Calculated properties

| Crystal | Space group | Case | Functional | Work function [eV] | experimental value |
|---|---|---|---|---|---|
| HfMoGe(101) | Pnma, No. 62 | - | r²SCAN | 3.83 | - |
| In2Te5 | Cmcm | (010) surface | r2SCAN+rVV10 | 5.30 | - |
| CuZr4S8 | F-43m | (100) surface | r²SCAN | 4.60 | - |
| TiTaSe(001) | P4/nmm, No. 129 | - | r2SCAN+rVV10 | 4.06 | - |
| NaHf<sub>3</sub>N<sub>4</sub>(021) | Cmmm, No. 65 | - | r²SCAN | 2.24 | - |
| ZrIn(100) | P4/mmm, No. 123 | - | r2SCAN+rVV10 | 4.29 | - |
| Ac4Pt3Te | P63/mmc | (10-12) surface | r²SCAN | 3.06 | - |
| ZrMoN<sub>2</sub>(012) | Pnma, No. 62 | - | r²SCAN | 3.84 | - |
| C16 Zr2Ni | I4/mcm | (001) surface, no spin | r2SCAN+rVV10 | 4.18 | - |
| NiIr<sub>8</sub>(301) | I4/mmm, No. 139 | no spin | r²SCAN | 5.53 | - |
| Ba<sub>3</sub>LaO<sub>4</sub>(100) | C2/m, No. 12 | - | r²SCAN | 2.72 | - |
| YZr<sub>4</sub>N<sub>5</sub>(10-17) | R-3m, No. 166 | - | r²SCAN | 2.33 | - |
| BaGdO2 | R-3m | (10-11) surface | r²SCAN | 2.63 | - |
| Ta<sub>4</sub>Ir(211) | I4/m, No. 87 | - | r²SCAN | 3.70 | - |
| Nb<sub>5</sub>Ge<sub>3</sub>B(10-10) | P6<sub>3</sub>/mcm, No. 193 | - | r²SCAN | 4.59 | - |
| Zr<sub>3</sub>Si(120) | P4<sub>2</sub>/n, No. 86 | - | r²SCAN | 3.63 | - |
| Fe<sub>4</sub>Pt<sub>5</sub>(301) | I4/mmm, No. 139 | - | r²SCAN | 5.11 | - |
| FeNi<sub>5</sub>(310) | C2/m, No. 12 | - | r²SCAN | 4.93 | - |
| Y<sub>2</sub>Ir<sub>5</sub>B<sub>4</sub>(133) | Fmmm, No. 69 | - | GGA-PBEsol | 4.40 | - |
| La<sub>2</sub>Ni<sub>3</sub>Ir(01-15) | R-3m, No. 166 | no spin | r²SCAN | 2.68 | - |
| Ti<sub>2</sub>Ge(11-20) | P6<sub>3</sub>/mmc, No. 194 | - | r²SCAN | 4.20 | - |
| Hf<sub>2</sub>Ti<sub>3</sub>Ge<sub>4</sub>(30-2) | P2<sub>1</sub>/c, No. 14 | - | r²SCAN | 3.99 | - |
| Li<sub>3</sub>Ga<sub>7</sub>(0001) | R-3m, No. 166 | - | r²SCAN | 4.27 | - |
| C54 TiSi<sub>2</sub>(111) | - | - | r²SCAN | 4.52 | TiSi2 (Fddd): work function = 3.95 eV |